First-principles data

crystal & case & method & remark & result \\
\hline
α-cristobalite SiO2(101) with 4.9 NH2 per nm² & aniline adsorbed, 1.63 nm² cell & transition-state theory on rev-vdW-DF2//r²SCAN+rVV10 & not checked against measurements; the slab has a lower form; the surface is metastable, as it has a lower form & Arrhenius activation energy E$_{a}$,des for desorption of the intact molecule, T = 250 °C 0.54 eV; log10 of the molecular desorption rate constant in s⁻¹ at 150 °C 10.5; log10 of the molecular desorption rate constant in s⁻¹ at 250 °C 11.8; log10 of the molecular desorption rate constant in s⁻¹ at 350 °C 12.6 \\
non-crystalline Nb$_{2}$O$_{5}$ & one H2 molecule, at rest in the deepest energy well of a single cell, centered 2.46 Å from the closest atom of the undisturbed matrix, with a closest contact of 2.46 Å between H and Nb & r²SCAN+rVV10 & a learned potential made the glass & harmonic vibrational frequency of the guest's highest mode with the glass atoms frozen 4240 1/cm; 2nd highest harmonic eigenfrequency of the guest with the glass immobilised 720 1/cm; 3rd highest harmonic frequency of the guest (host atoms fixed) 560 1/cm; 4th highest harmonic normal-mode frequency of the gas species with the glass network fixed 350 1/cm; 5th highest harmonic normal-mode frequency of the gas species with the glass network fixed 290 1/cm; 6th highest harmonic normal-mode frequency of the gas species with the glass network fixed 190 1/cm \\
surface-hydroxylated m-HfO$_{2}$($\bar{1}$11) (2.3 OH_t and 2.3 OH_br per nm²) & surface O atom (bonded to 3 Hf, and to Si of the adsorbate; 1.0 Å below the adsorbate-free surface's top heavy atom) beside intact adsorbed Si(nPr)(OMe)3, adsorbed at a surface density of 0.76 × 10¹⁴ per cm² & r²SCAN on r²SCAN+rVV10 geometries & - & Bader atomic charge q(O) in the electronic ground state -1.49 e; Q$_{Bader}$ of O (final state, incl. core-hole charge) -0.89 e \\
a-InGaZnO$_{4}$ (low density, 4.75 g/cc) & Zn atom (bonded to 4 O; 3.36 Å from the defect) at an O vacancy holding one H (charge -1; as H on metal; the missing O was bonded to 2 In and 1 Ga; nearest metals Ga at 1.9 Å, In at 2.0 Å, In at 2.2 Å, Zn at 3.3 Å and Zn at 3.4 Å) & DFT (r2SCAN) & such values missed their lab check; a learned potential made the glass; the structure isn't a minimum in HSE06; metals trap two of the electrons, and in HSE06 such forms are almost never as stable as charge +1 & ⁶⁷Zn C_Q 20.6 MHz; asymmetry parameter of the nuclear quadrupole interaction 0.64 \\